Simulation summary

TaMo2WSe8 in Pmm2, no. 25 was studied in GFN1-xTB (tight binding), where its bulk modulus K equals 51 GPa. Within r²SCAN, a neutral Ag antisite on the Cu site (Ag_Cu) in TiAgCu4 in F-43m, no. 216 (calculated in a cell of 24 atoms) is found to have an average outward displacement of the defect's nearest neighbors of 0.067 Å and a displacement d_max of the most displaced host atom of 0.076 Å.